First-principles data

Formula  Space group  Theory  Mean distance from the Bi site to its 2 nearest neighbours [Å]
ZnBi2O6  C2  PBEsol  2.092